Simulation summary

LAK on r²SCAN geometries predicts that an O atom (bonded to 3 In; 3.03 Å from the defect) at an O vacancy (charge 0; the missing O was bonded to 2 In and 1 Ga; nearest metals In at 1.9 Å, In at 2.1 Å, Ga at 2.2 Å, In at 3.6 Å and In at 3.6 Å) in a-InGaO (In:Ga = 2:1) (remark: such values missed their lab check; a learned potential made the glass; it may ionize in a larger cell) has a quadrupole coupling C_Q of ¹⁷O of 4.86 MHz.